Calculated properties

Crystal, System, Method, Remark, Adsorption energy before reaction (negative if bound) [eV], Reaction energy ΔE = E(separated products) − E(separated reactants) [eV], "ΔE from separated reactants to adsorbed products, prior to desorption [eV]", E_des of the gaseous product [eV]
"Si(111), with one F on each top Si atom", "etch step (*Si)SiF3 + H(g) → *Si• + SiHF3(g) (H• breaking the last Si-Si back bond; once the site has reacted with 2 F2), 1.15 nm² cell", HSE06-D3(BJ)//r²SCAN+rVV10, not checked against measurements; an adsorbed atom starts beneath the surface, 0.00, -2.09, -2.42, 0.33